gas-phase reaction Cu(acac)2 + HF → CuF(acac) + Hacac, acac: acetylacetonato / transition-state theory on PBE0-D3(BJ) (remark: not checked against measurements; the saddle lies below the separated products; the barrier from the reactants' complex may be much higher) / log10 of the rate per molecule in s⁻¹ under 100 Pa of the co-reactant (200 °C): 1.6 / log10 of the rate per molecule in s⁻¹ under 100 Pa of the co-reactant (300 °C): 1.9 / log10 of the rate per molecule in s⁻¹ under 100 Pa of the co-reactant (400 °C): 2.0
gas-phase reaction TeBr2 + NH3 → TeBr(NH2) + HBr / transition-state theory on PBE0-D3(BJ) (remark: not checked against measurements; the barrier from the reactants' complex may be much higher) / log10 of the rate per molecule in s⁻¹ under 100 Pa of the co-reactant (200 °C): -8.5 / log10 of the rate per molecule in s⁻¹ under 100 Pa of the co-reactant (300 °C): -6.5 / log10 of the rate per molecule in s⁻¹ under 100 Pa of the co-reactant (400 °C): -5.2
gas-phase reaction Ag(Me-amd) + H2O → Ag(OH) + HMe-amd, Me-amd: N,N'-dimethylacetamidinato / transition-state theory on ωB97M-V//PBE0-D3(BJ) (remark: not checked against measurements; the saddle lies below the separated products; the reactants first form a complex; the barrier from the reactants' complex may be much higher) / log10 of the rate per molecule in s⁻¹ under 100 Pa of the co-reactant (200 °C): 2.3 / log10 of the rate per molecule in s⁻¹ under 100 Pa of the co-reactant (300 °C): 3.2 / log10 of the rate per molecule in s⁻¹ under 100 Pa of the co-reactant (400 °C): 3.9
gas-phase reaction Ta(OMe)5 + H2 → TaH(OMe)4 + MeOH / transition-state theory on ωB97M(2)//PBE0-D3(BJ) (remark: not checked against measurements; the saddle lies below the separated products) / log10 of the rate per molecule in s⁻¹ under 100 Pa of the co-reactant (200 °C): -8.7 / log10 of the rate per molecule in s⁻¹ under 100 Pa of the co-reactant (300 °C): -6.6 / log10 of the rate per molecule in s⁻¹ under 100 Pa of the co-reactant (400 °C): -5.2